Calculated properties

compound	space group	system	method	remark	result
Hf0.25Zr0.75O2 (Pca2₁) doped with Ti at 3.12% of the cation sublattice	-	fully relaxed Zr24Hf7TiO64 supercell, one special quasi-random structure	HSE06	not checked against measurements	lattice parameter a 5.265 angstrom; b-axis lattice parameter 5.042 angstrom; lattice constant c 5.072 angstrom
diffusion of In along the coincidence interface between Rh(111) and Ti-terminated TiN(111)	-	commensurate 16:13 interface supercell, rotated 13.9°, TiN strained -0.4%/-0.4%	r²SCAN	this method missed its lab check; an idealized interface; metastable, as the host can rebuild around the defect	migration energy of the substitutional indium–rhodium vacancy complex along [-101] 1.92 eV; migration energy of the substitutional indium–rhodium vacancy complex along [1-21] 1.92 eV
(CH3)2NNH2 adsorbed on Cl-precovered Mo(110) with 8.0 Cl atoms per nm²	-	in-plane cell area 1.12 nm²	rev-vdW-DF2	this method missed its lab check on clean surfaces; the layer rearranges into a higher form than its reference, and a lower one may exist	E_ads (negative if bound) -0.46 eV; adsorption energy penalty vs. the clean surface (positive = weaker binding) 1.32 eV
amorphous indium gallium zinc oxide with an atomic ratio of In:Ga:Zn = 2:3:1	-	Ga atom (with a share of the trapped electrons; neighbours O at 1.90, 1.93 and 1.95 Å; nearest metal In at 2.60 Å; 1.97 Å from the defect) at an O vacancy holding one H (charge -1; as H on metal; the missing O was bonded to 1 In, 2 Ga and 1 Zn; nearest metals In at 1.6 Å, Ga at 2.0 Å, Ga at 2.1 Å, Zn at 2.7 Å and Ga at 3.5 Å)	LAK on r2SCAN geometries	such values missed their lab check; a learned potential made the glass; it may ionize in a larger cell; metals trap two of the electrons, and in HSE06 such forms are almost never as stable as charge +1	C_Q (e²qQ/h) of ⁷¹Ga -24.6 MHz; asymmetry parameter η of the electric field gradient tensor 0.63
ruthenium interstitial in amorphous MgAl2O4	-	charge state -1, EF at midgap, averaged over the lowest-energy site of each cell	DD-PBE0 on r2SCAN geometries	not checked against measurements; a learned potential made the glass	solution energy with a gas-phase Ru atom as reference 1.07 eV
Dy2O3	Ia-3	Pb on Dy's site, on the 8a site with 6 O neighbours at a mean 2.28 Å	r²SCAN	-	minimum Pb–O interatomic distance in charge state +1 2.21 angstrom; lead displacement from the lattice site in the +1 charge state 0.00 angstrom; minimum Pb–O interatomic distance in charge state -2 2.52 angstrom; lead displacement from the lattice site in the -2 charge state 0.30 angstrom
zirconium(IV) silicate	I41/amd	F replacing O (F(O)), charge 0, spin 1/2, about Cs symmetry, nucleus: Zr with 7 O at 2.12 to 2.34 Å, with the most spin	r2SCAN on HSE06 geometries	not checked against measurements; this charge is never the stable one	⁹¹Zr quadrupole coupling constant CQ 14.7 MHz
monoclinic HfO2	P21/c	Ca on Hf's site next to S on O's site, charge +1, spin 1/2, on the O site with 3 Hf at a mean 2.08 Å, about C1 symmetry, nucleus: O with 1 S at 1.64 Å, 2 Hf at 2.19 to 2.26 Å and 1 Ca at 2.38 Å, 1.64 Å from the atom with the most spin	r2SCAN on HSE06 geometries	this charge is never the stable one	¹⁷O quadrupole coupling constant -8.16 MHz; net spin within the atom's Voronoi cell 0.144 electrons
vacant O site at the 180° domain wall lying in the (010) plane of the polar o-phase (Pca2₁) of Hf0.5Zr0.5O2	-	for a defect in the 0 charge state on the 4-fold oxygen site at (0.25, 0.25, 0.25) of the nonpolar parent cell, one per 53 Å² of wall, cation layers alternating along c, tetragonal distortion unreversed, polar layers in registry, wall advancing without O leaving its cation tetrahedron	LDA on r2SCAN+rVV10 geometries	not checked against measurements; may be far too low, as this method favours a form midway through the step	barrier to the wall stepping through the defect in the more favourable direction 0.051 eV; ΔE‡ of the domain-wall step through the defect, harder direction 0.140 eV; energy barrier for moving the defect-free domain wall over the same wall area 0.080 eV
Al7BN8	Cm	Au on Al's site, an ordered alloy, on the 4b site with 4 N neighbours at a mean 1.90 Å, in the growth that favours it most, with chemical potentials relative to the elements of 0 eV for Au and -2.23 eV for Al	r2SCAN with HSE06 band edges	the host itself is unstable; the chemical potentials are unsure; not converged with the cell's size; not checked against measurements	E_form at the VBM (q = +2) 3.07 eV; E_form at the VBM (q = +1) 3.60 eV; E_form at the VBM (q = 0) 5.24 eV; E_form at the VBM (q = -1) 7.64 eV; E_form at the VBM (q = -2) 10.21 eV; formation energy ΔEf with the Fermi level at the center of the bandgap 5.10 eV
OSG (SiCOH) with one methyl group per three Si atoms (modeled as Si30C10O55H30)	-	reaction Si-CH3 + CH3OH → Si-OCH3 + CH4 of one molecule with one Si-CH3 bond, after the molecule has cleaved one typical 1.84 Å bond between the attacked Si center with 3 O and 1 C ligands and a leaving C connected to 3 H and 1 Si at 109, 111 and 112 degrees to that bond	r2SCAN+rVV10	the glass is a bond-switching model	q_Bader(attacked Si) 3.26 e; partial charge (Bader) on the molecule's O -1.40 e
4H-carborundum	-	F–C defect pair (F(C)–C(Si)), 4H polytype, charge +2, spin 1/2, on the hexagonal site of Si and the quasi-cubic site of C, about Cs symmetry, nucleus: C with 4 Si at 1.88 to 1.89 Å, 4.42 Å from the atom with the most spin, mean of 2 alike	HSE06	-	isotropic ¹³C hyperfine coupling constant 22.0 MHz; b(¹³C) (where A∥ = a + 2b) 1.49 MHz; net spin within the atom's Voronoi cell 0.017 electrons; s-orbital spin population in the atom's PAW sphere 0.004 electrons; l = 1 component of the spin population in the atom's PAW sphere 0.007 electrons
rhombohedral barium titanium oxide	-	Rh replacing Ba (Rh(Ba))	r²SCAN	this charge state isn't settled	rhodium Bader net charge at a total defect charge of +3 1.71 e
amorphous Ga-Zn-O with Ga:Zn = 5:1	-	O atom (bonded to 3 Ga; 2.27 Å from the defect) at an O vacancy (charge 0; the missing O was bonded to 3 Ga; nearest metals Ga at 1.5 Å, Ga at 1.5 Å, Ga at 2.4 Å, Ga at 2.9 Å and Ga at 3.3 Å)	r²SCAN	such values missed their lab check; a learned potential made the glass	nuclear quadrupole coupling constant C_Q of ¹⁷O 4.39 MHz; asymmetry parameter η of the electric field gradient tensor 0.44
α-quartz silicon(IV) oxide	P3221	O–Hf defect pair (O(i)–Hf(Si)), q = +2, S = 1, approximate C1 symmetry	PBEsol on HSE06 geometries	such values missed their lab check; not corrected for spin contamination	electron spin dipole-dipole part of the fine-structure parameter D 47573 MHz; spin-spin ZFS parameter abs(ESS) 178 MHz
reactant complex of the gas-phase ligand exchange Ir(acac)(cod) + Al(CH3)3 → Ir(CH3)(cod) + Al(acac)(CH3)2	-	singlet; acac: acetylacetonate, cod: 1,5-cyclooctadiene	PW6B95-D3(BJ)//ωB97X-D3(BJ)	not checked against measurements	H(298 K) − ΣH(free reactants, 298 K) -62.8 kJ/mol
zinc substituting for hafnium near the interface of amorphous HfO2 on amorphous InGaZnO4	-	within a-HfO2, 2.6 Å beyond interface 2, first shell of 6 O	HSE06	one site in one model; a metastable level; this method missed its lab check; includes rebonding	vertical trap level ET − EV(a-InGaZnO4) for charge -1 → -2 3.12 eV; Franck-Condon relaxation energy in charge state -2 after the vertical transition from -1 1.68 eV; ΔQ between the relaxed geometries of charge states -1 and -2 7.0 amu^½ Å
elemental silicon	Fd-3m	substitutional Pt on the Si site at the 90° Shockley partial dislocation, Burgers vector 1/6⟨112⟩, line along ⟨110⟩, glide plane (111), core structure: glide set, with the single-period reconstruction, one defect per 15.4 Å of line	r²SCAN	this method missed its lab check	dislocation binding energy for a Fermi level 0.08 eV above the valence band maximum, positive if attractive 1.37 eV; dislocation binding energy for a Fermi level 0.59 eV above the valence band maximum, positive if attractive 1.54 eV
sublimation Al2(C9H14N2)2(Me)2(s) → Al2(C9H14N2)2(Me)2(g) (C9H14N2 has SMILES CC(C)(C)[N-]Cc1ccc[n-]1)	-	molecular solid crystallizing in P21/c, primitive cell containing 4 formula units	r2SCAN+rVV10//rev-vdW-DF2	the same calculation in rev-vdW-DF2 missed its lab check on differences between like compounds	sublimation energy excluding zero-point and thermal contributions 145.8 kJ/mol; enthalpy of sublimation at 298 K, estimated as the static sublimation energy minus 2RT 140.8 kJ/mol
amorphous indium gallium zinc oxide with an atomic ratio of In:Ga:Zn = 10:1:1	-	Ga atom (neighbours O at 1.85, 1.86, 2.06 and 2.11 Å; H at 1.62 Å; nearest metal In at 3.07 Å; 1.62 Å from the defect) at an O vacancy holding two H (charge 0; as two H on metals; the missing O was bonded to 3 In and 1 Ga; nearest metals Ga at 1.8 Å, In at 2.3 Å, In at 2.4 Å, In at 2.5 Å and In at 3.6 Å)	HSE06 on r2SCAN geometries	such values missed their lab check; a learned potential made the glass; includes a lasting rearrangement of the glass	C_Q (e²qQ/h) of ⁷¹Ga 18.3 MHz; asymmetry parameter η of the electric field gradient tensor 0.32
β-Si3N4(0001) with 6.0 NH2/nm² and 6.0 NH/nm²	-	band of the N-C stretch of CH2 bonded to C and N (mixed with the rock of CH3 bonded to C; C-C stretch of CH3 bonded to C; one mode per cell) at the reacting site after the step N-Hf(NH2)(NEtMe)2* + NH3 → N-Hf(NH2)2(NEtMe)* + HNEtMe (earlier: Hf(NEtMe)4 binds at N-H and loses NEtMe as HNEtMe, then NH3 replaces the grafted group's NEtMe with NH2, releasing HNEtMe), in-plane cell area of 1.5 nm²	r2SCAN+rVV10	not checked against measurements; the product may have lower forms	surface-normal component of the infrared intensity per cell 0.2 km/mol
amorphous-phase As2Se3	-	reaction As-As + HF → As-F + H-As of one molecule with one As-As bond, at one 2.51 Å bond picked as typical, with the attacked As bonded to 2 Se and 1 As, and the leaving As to 2 Se and 1 As at angles of 94° and 101° to the bond, in the product	r2SCAN+rVV10	a learned potential made the glass	q_Bader(attacked As) 0.94 e; QTAIM charge of the leaving As atom 0.58 e; partial charge (Bader) on the molecule's F -0.70 e; Bader charge q(H) of the transferred atom -0.24 e
S diffusion along the Rh(111)/Si-terminated 3C-SiC(111) coincidence interface	-	commensurate 4:3 interface supercell, rotated 30°, SiC strained 0.7%/0.7%	PBEsol	the same calculation in r2SCAN missed its lab check; an idealized interface	migration energy of the substitutional sulfur–rhodium vacancy complex along [-101] 0.99 eV; migration energy of the substitutional sulfur–rhodium vacancy complex along [1-21] 0.99 eV; migration energy of the S interstitial or interstitialcy along [-101] 1.31 eV; migration energy of the S interstitial or interstitialcy along [1-21] 1.31 eV
amorphous In-Ga-O with In:Ga = 1:2	-	O atom (bonded to 1 In and 2 Ga; 3.81 Å from the defect) at interstitial H (charge -1; as H on metal; nearest metals In at 1.8 Å, Ga at 2.3 Å, Ga at 2.5 Å, In at 3.0 Å and In at 3.1 Å)	r²SCAN	not checked against measurements; a learned potential made the glass; usually not the lowest form at this charge; without the cell's charged background, about 0.2 eV higher per unit of positive charge; with the core hole its sign may differ	initial-state chemical shift of the O 1s binding energy from its mean in the defect-free film -0.50 eV; change in the atom's initial-state O 1s binding energy on introducing the defect -0.04 eV